crystal; symmetry; method; result
Al3NAs2; P-3m1, No. 164; HSEsol; density of states within about 0.2 eV of the Fermi energy 0.200 states/eV per atom
Sc4STe5; C2/m; PBEsol; "a-axis length 17.27 Å; b 3.899 Å; unit-cell parameter c 7.993 Å; density ρ 5.369 g/cc; average nearest-neighbor distance ⟨dNN⟩ 2.768 Å; lattice angle β of the conventional cell 102.4 degrees"